| Compound | Symmetry | Case | Theory | Mean outward displacement of first-shell atoms from the defect site [Å] | Maximum host-atom displacement [Å] |
|---|---|---|---|---|---|
| CuIr9V2 | P4/mmm | Va_Ir⁰ defect (site 4 of 4), 48-atom cell | DFT-r2SCAN | -0.030 | 0.067 |